Computed values

* Ni2YbSi2 (I4/mmm, no. 139), (100) biaxial strain, ε = +1.5%: r2SCAN lowest zone-center optical phonon frequency (negative if imaginary) 125.8 cm⁻¹